First-principles data

compound & space group & case & theory & remark & ¹⁹⁵Pt principal hyperfine coupling constant (smallest in magnitude) [MHz] & principal component of A(¹⁹⁵Pt) with the middle absolute value [MHz] & ¹⁹⁵Pt principal hyperfine coupling constant (largest in magnitude) [MHz] & core-polarization part of the isotropic ¹⁹⁵Pt hyperfine coupling [MHz] \\
\hline
beta-silicon nitride & P63/m, hexagonal & Pt_Si defect, charge +1, spin 1/2, about Cs symmetry, nucleus: Pt with 4 N at 1.84 to 2.00 Å, part of the defect and with the most spin & HSE06 hybrid DFT & transition-metal guests' couplings missed their lab check; much of the isotropic part may be the PAW potential's error; the orbital term is left out, and may be large & -341 & -798 & -1158 & -670 \\
silicon & - & Pt_Si-C_i pair, charge +1, spin 1/2, about Cs symmetry, nucleus: Pt with 5 Si at 2.40 to 2.68 Å, part of the defect, 3.6 Å from the atom with the most spin & HSE06 hybrid DFT & transition-metal guests' couplings missed their lab check & -18.9 & 22.9 & -27.2 & 14 \\